Crystal  Symmetry  Case  Theory  Remark  Result  expt.
ordered Ba0.5Ca0.5PdO3  No. 38  -  r2SCAN+D3(BJ)  doubtful  static permittivity 17.8  -
Al5PAsSb3  R3m  -  r2SCAN+rVV10  -  calculated band gap 0.79 eV  -
A15 vanadium-gallium  No. 223  -  AM05  -  lowest optical phonon at the zone centre (negative if imaginary) 107.8 cm⁻¹  -
CuHg2BS4  No. 82  -  SevenNet-l3i5 (machine-learned potential)  -  energy of formation -0.22 eV/atom  -
YZnSi  No. 109  -  HSE  -  bulk modulus 90 GPa  -
hexagonal diamond silicon  No. 194  [1-100]–[0001] shear strain: +4.5%  r²SCAN  -  lowest optical phonon at the zone centre (negative if imaginary) 108.6 cm⁻¹  -
IGZO  No. 160  +1% uniaxial deformation along [0001]  PBEsol0  -  calculated band gap 3.58 eV  unstrained InGaZnO4 (phase not stated): band gap 3.4 eV
ordered Ta0.5Nb0.5Ru2Co  No. 139  -  r²SCAN  -  volume 13.6 Å³/atom  -
CaLa2Cd3  P4/mmm  -  DFT-LDA  -  density of states within about 0.2 eV of the Fermi level 0.969 states/eV per atom  -
W5Ru3  No. 123  -  HSE  -  density of states within about 0.2 eV of the Fermi level 0.797 states/eV per atom  -
BiGaF6  No. 148  biaxially strained by -1% in the (11-20) plane  r²SCAN  -  lowest optical phonon at the zone centre (negative if imaginary) 104.0 cm⁻¹  -
CsI2Cl  No. 166  -  r²SCAN  -  mean electronic relative permittivity 4.263; long-wavelength refractive index (mean over directions) 2.065  -